DFT results

Ba₈Bi₂AsP (#38) was studied in rev-vdW-DF2 (remark: doubtful: the cell and its end members may not have kept one structure), where its energy of mixing from Ba4BiAs and Ba4BiP in the Cmcm structure equals -0.052 meV/atom.